DFT results

MgAl2GeO6 (R3)
functional: MACE-MPA-0 (machine-learned potential)
shear modulus (Hill average): 117.0 GPa
Young's modulus (Hill average): 293.4 GPa
elastic constant C11: 380.7 GPa
elastic constant C12: 143.9 GPa
elastic constant C13: 93.52 GPa
elastic constant C33: 371.4 GPa

CoAl2SO8 (Cmmm)
functional: r2SCAN
largest spin moment on one atom: 0.765 μB

IrIn4 (Im-3m)
functional: PBEsol+SOC
density of states within about 0.2 eV of the Fermi level: 0.789 states/eV per atom

HP-clinoenstatite magnesium metasilicate, biaxially strained by +2% in the (100) plane
functional: HSE06
remark: doubtful
onset of strong absorption (10 per μm): 7.908 eV